Calculated properties

crystal & space group & case & method & remark & result \\
\hline
GaF3 & R-3c & S substituting for F, 16.7% S & mBJ & - & net spin magnetization integrated over the cell 1 μB; largest local magnetic moment (spin contribution) 0.709 μB \\
3R-MoSe2 & R3m & sheet, 2 layers & rVV10 & doubtful & electron affinity (EA) 4.1 eV \\
Ba2GeSi & Amm2 & (010) surface, 5.0 Å film & PBEsol & - & average nearest-neighbor distance 2.827 angstrom; slab thickness between the outermost nuclei 3.412 angstrom; minimum interatomic distance 2.483 angstrom \\
GdRuPdSi2 & I-4m2 & - & SevenNet-l3i5 (machine-learned potential) & - & Hill-averaged shear modulus G$_H$ 44.46 GPa; E$_{Hill}$ 121.0 GPa; C11 192.2 GPa; C12 123.2 GPa; C13 115.8 GPa; C33 208.6 GPa \\